Calculated properties

| compound | symmetry | case | method | remark | result |
|---|---|---|---|---|---|
| WSiC2 | R3m | N substituting for C (4-fold site), 1 in 14 | vdW-DF-cx | - | density of states within about 0.4 eV of the Fermi level 0.389 states/eV per atom |
| gamma-brass Zn11Co2 | - | - | DFT-PBEsol | doubtful | density of states within about 0.4 eV of the Fermi level 0.410 states/eV per atom |
| SnTiZrSe6 | Cm, #8 | two-dimensional crystal, N = 2 layers | PBE+D3(BJ) | - | ionization energy 5.5 eV |
| TiNbO4 | Cmmm, #65 | - | DFT-r2SCAN | - | volume 11 Å³ per atom |